Simulation summary

Formula & Space group & Method & Mean density of states in a window of roughly ±0.2 eV centred on EF [states/eV per atom] & ⟨vF⟩ [10⁵ m/s] \\
\hline
WPt3 intermetallic & Pm-3m, cubic & r2SCAN & 1.530 & 2.935 \\
Ti2GeC & R3m & r2SCAN & 0.436 & 4.654 \\